First-principles data

Task: estimate the transition-state theory on PBE0-D3(BJ) with Lindemann falloff result for the gas-phase reaction Si(CH3)3(N(CH3)2) → SiH(CH3)3 + CH3NCH2 (remark: the same calculation in ωB97M-V missed its lab check on main-group rates).
Answer: log10(k/s⁻¹) at 300 °C and 100 Pa N2 -17.4